## α-WSi$_2$, neutral W vacancy (V$_{W}$), under -2.4% of biaxial strain in the (001) plane, 27-atom cell, W-rich
revPBE results
remark: doubtful: it includes the strain energy of another functional's geometry
ΔE$_f$: 2.84 eV

## In$_2$Ga$_6$Se$_5$S$_3$ [No. 156], neutral In-on-S antisite defect (In$_{S}$) (site 2 of 3), 48-atom cell, from the pure elements
PBE+D3(BJ) results
ΔE$_f$: 3.14 eV

## Se [No. 152], neutral vacancy (V$_{Se}$), 27-atom cell, from the pure elements
PBE+D3(BJ) results
ΔE$_f$: 1.30 eV

## CrB-type NiB, neutral N interstitial (N$_{i}$), 24-atom cell, B-rich
r2SCAN results
ΔE$_f$: 4.39 eV

## SrMnO$_3$ [No. 140], neutral O vacancy (V$_{O}$) (site 1 of 2), 40-atom cell, from the pure elements
PBEsol results
ΔE$_f$: 2.58 eV

## ZrNCl, neutral Zr vacancy (V$_{Zr}$) in a sheet, 24-atom cell, from the pure elements
revTPSS results
remark: doubtful: it includes the strain energy of another functional's geometry
ΔE$_f$: 12.18 eV

## CuAu-ordered Ga$_{0.5}$Al$_{0.5}$As, neutral Al self-interstitial (Al$_{i}$), 32-atom cell, from the pure elements
LDA results
ΔE$_f$: 2.36 eV

## ordered Si$_{0.5}$Ge$_{0.5}$ [No. 1], neutral Ge self-interstitial (Ge$_{i}$), 32-atom cell, Si-rich
PBEsol results
ΔE$_f$: 3.28 eV

## D023 ZrAl$_3$ [No. 139], neutral Al vacancy (V$_{Al}$) (site 3 of 3), 40-atom cell, Al-rich
PET-OMAD-S (machine-learned potential) results
ΔE$_f$: 1.56 eV

## MgCNi$_3$ [No. 221], neutral C vacancy (V$_{C}$), 35-atom cell, from the pure elements
PBE results
ΔE$_f$: -0.18 eV

## InGa$_3$Al$_2$As$_6$ [No. 156], neutral Al self-interstitial (Al$_{i}$), 36-atom cell, from the pure elements
PBE results
remark: doubtful
ΔE$_f$: 2.70 eV

## tetradymite-type Sb$_2$SeTe$_2$, neutral Sb vacancy (V$_{Sb}$), 35-atom cell, from the pure elements
r2SCAN+D3(BJ) results
remark: doubtful: it includes the strain energy of another functional's geometry
ΔE$_f$: 1.66 eV